Calculated properties

Q: What does DFT (LDA) give for Y3Sc3In2N8 in P2/m (remark: doubtful: it includes the strain energy of another functional's geometry)?
A: The formation energy per atom is -1.82 eV atom⁻¹.

Q: What does HSE06+D3(BJ) give for C9H3I2NO2S in C2/c?
A: The formation energy per atom is -0.04 eV atom⁻¹.